First-principles data

## Ba2Bi2O7 (Imma), at 600 K
r²SCAN results
cubic forces at classical thermal displacements percent of harmonic: 24
four phonon percent of heat carrying phonons scattering: 17
tunnelling percent of conductivity: 33

## tetragonal Gd2Ni2O5 (P4/mmm)
r2SCAN+U results
bulk modulus: 140 GPa